First-principles data

LDA predicts that As at the Se position (site 3 of 4) in Sn3PtSe8 (P-3m1) (12.5% As-doped) (remark: doubtful: it relaxed to a cell whose proportions differ from the given one's by over 8%) has a calculated HOMO-LUMO gap of 0.000 eV.

GFN1-xTB (tight binding) predicts that neutral antisite P on the B sublattice in B4SbP3 (P-43m) (32-atom supercell) has a calculated HOMO-LUMO gap of 0.761 eV.

WC gives Sn3SiGe4 (Cm) a calculated HOMO-LUMO gap of 0.000 eV.

HSE06 gives Sn at the Sb position in In3PAsSb (Imm2) (site fraction 1/5) a calculated HOMO-LUMO gap of 0.000 eV, a total spin moment per cell of 1 Bohr magnetons and a largest local magnetic moment (spin contribution) of 0.106 Bohr magnetons.

PBEsol predicts that Ga4PAs2Sb (R3m) has a calculated HOMO-LUMO gap of 0.000 eV.

PBE gives a neutral Br vacancy in KSn2AsBr2 (P-6m2) (24-atom cell) (remark: doubtful: the moment doesn't fit the electron count, so bands are partly filled on this k-mesh) a calculated HOMO-LUMO gap of 0.000 eV.

HSE06 gives Fe at the Al position (next to 1 Al and 3 S) in Al2SeS (P-6m2) (site fraction 1/16) a calculated HOMO-LUMO gap of 1.022 eV, a total spin moment per cell of 3 Bohr magnetons and a largest local magnetic moment (spin contribution) of 3.222 Bohr magnetons.

HSE06 gives Sn at the P position (site 3 of 3) in In3P2As (Pmm2) (site fraction 1/8) a calculated HOMO-LUMO gap of 0.000 eV.

PBEsol predicts that Cu at the Hg position (site 2 of 2) in Hg3ZnTe4 (P-4m2) (16.7% Cu-doped) has a calculated HOMO-LUMO gap of 0.000 eV.

PBEsol predicts that In7GaAsSb7 (P1) has a calculated HOMO-LUMO gap of 0.025 eV.

r2SCAN predicts that neutral antisite S on the Sn sublattice in TiSnS3Se (P3m1) (24-atom supercell) has a calculated HOMO-LUMO gap of 0.173 eV.

PBEsol predicts that Sn at the Sb position in MnSbSe2I (C2/m) (16.7% Sn-doped) has a calculated HOMO-LUMO gap of 0.000 eV and a calculated max. energy gap near E_F of 0.471 eV.

LDA predicts that In3GaSe4 (P3m1) has a calculated HOMO-LUMO gap of 0.150 eV.

r2SCAN predicts that a neutral Ga vacancy (next to 3 P and 1 Sb) in Ga4P2AsSb (R3m) (32-atom cell) (remark: doubtful: the moment doesn't fit the electron count, so bands are partly filled on this k-mesh) has a calculated HOMO-LUMO gap of 0.000 eV.

PBEsol predicts that neutral antisite P on the Al sublattice (next to 1 As and 3 P) in In2Al2PAs3 (R3m) (32-atom supercell) has a calculated HOMO-LUMO gap of 0.000 eV.

PBE gives a neutral Ga vacancy (next to 4 P) in Ga4P3As (Amm2) (32-atom cell) a calculated HOMO-LUMO gap of 0.000 eV.